DFT results

CoSb$_3$P$_6$O$_{24}$ [P1, no. 1]
functional: r²SCAN+U
m*$_h$ (7° off [11$\bar{1}$]): 12 m_0
hole band mass in a direction inclined at 17° to [001]: 22 m_0

Ba2PF [P3m1]
functional: r²SCAN+rVV10
hole effective mass in the ab plane: 3.6 m_0

YDy$_2$TbN$_4$ [P2/m, no. 10]
functional: DFT (r2SCAN)
hole effective mass along the b axis: 0.48 m_0
m*$_h$ (8° off [101]): 0.50 m_0
m*$_h$ (8° off [10$\bar{1}$]): 0.51 m_0

RbHS$_3$ [P2$_1$, no. 4]
functional: r²SCAN+rVV10
m* of holes at 5° from the a-axis: 1.1 m_0
hole effective mass along the b axis: 7.2 m_0
m* of holes at 5° from the normal to (001): 16 m_0

YTeO4F [C2/m]
functional: DFT (r2SCAN)
hole band mass in a direction inclined at 6° to [001]: 7.9 m_0
hole effective mass along the b axis: 17 m_0
hole eff. mass (6° from bc-plane normal): 24 m_0

ordered LiMg$_{0.5}$Cd$_{0.5}$As [P$\bar{4}$m2, no. 115]
functional: DFT (r2SCAN)
hole effective mass in the ab plane: 0.44 m_0
c-axis hole effective mass: 0.55 m_0

Na$_2$P$_2$S$_6$ [P2$_1$/m, no. 11]
functional: DFT (r2SCAN)
hole eff. mass (5° from bc-plane normal): 2.1 m_0
hole effective mass along the b axis: 3.2 m_0
hole band mass in a direction inclined at 5° to [001]: 3.8 m_0

rhodochrosite (MnCO3)
functional: r²SCAN+U
hole effective mass in the ab plane: 3.0 m_0
c-axis hole effective mass: 8.3 m_0

CoK2O4Sn [I-4, No. 82]
functional: r²SCAN+U
hole effective mass in the ab plane: 3.5 m_0

Ba$_3$SbP [P2$_1$/c, no. 14]
functional: r²SCAN+rVV10
c-axis hole effective mass: 1.2 m_0
hole effective mass along the b axis: 1.5 m_0
hole effective mass perpendicular to the bc plane: 13 m_0

C$_{13}$H$_9$NO$_5$ [P$\bar{1}$, no. 2]
functional: r²SCAN+rVV10
m*$_h$ (9° off [11$\bar{1}$]): 9.0 m_0
m*$_h$ (16° off [1$\bar{1}$1]): 17 m_0

C$_{11}$H$_{15}$ClN$_4$O [P$\bar{1}$, no. 2]
functional: r²SCAN+rVV10
hole effective mass along [110]: 3.1 m_0
m* of holes at 21° from the a-axis: 12 m_0
hole effective mass perpendicular to the ab plane: 36 m_0

PtSiP [Pbca]
functional: DFT (r2SCAN)
c-axis hole effective mass: 0.12 m_0
effective hole mass parallel to a: 0.39 m_0
hole effective mass along the b axis: 0.69 m_0

C$_{18}$H$_{15}$Cl$_2$N$_3$O$_2$ [P$\bar{1}$, no. 2]
functional: r²SCAN+rVV10
m*$_h$ (29° off [10$\bar{1}$]): 10 m_0
m*$_h$ (2° off [101]): 17 m_0

KPu2Br5 [Immm]
functional: r²SCAN+rVV10
effective hole mass parallel to a: 3.8 m_0

C$_{10}$H$_8$BrN [P2$_1$/c, no. 14]
functional: r²SCAN+rVV10
m*$_h$ (5° off [10$\bar{1}$]): 9.5 m_0
hole effective mass along the b axis: 12 m_0
m*$_h$ (19° off [101]): 15 m_0